Calculated properties

Q: What does optB88-vdW//rev-vdW-DF2 give for Ru(PF3)2(a) → Ru(PF3)(a) + PF3(a) on the ruthenium (0001) surface (remark: the same calculation in rev-vdW-DF2 missed its lab check; an earlier saddle may be higher)?
A: The intrinsic activation energy of the surface step, from the adsorbed reactant is 0.35 eV.

Q: What does optB88-vdW//rev-vdW-DF2 give for B–Br bond cleavage in adsorbed BBr on Mo(110), leaving B* and Br* (remark: the same calculation in rev-vdW-DF2 missed its lab check)?
A: The intrinsic activation energy of the surface step, from the adsorbed reactant is 0.10 eV.